{"formula": "Co3NiSi8", "sg": "Cmmm, no. 65", "xc": "revPBE", "E_f [eV atom⁻¹]": -0.39}
{"formula": "SnIn2Te4", "case": "sheet", "xc": "PET-MAD-S 1.6 (machine-learned potential)", "E_f [eV atom⁻¹]": -0.36}
{"formula": "AuSi4", "sg": "Ccce, no. 68", "xc": "PBE", "remark": "doubtful: it includes the strain energy of another functional's geometry", "E_f [eV atom⁻¹]": 0.29}
{"formula": "ordered Cd0.5Zn0.5Te", "sg": "P3m1, no. 156", "xc": "PBE+D3", "remark": "doubtful: it includes the strain energy of another functional's geometry", "E_f [eV atom⁻¹]": -0.38}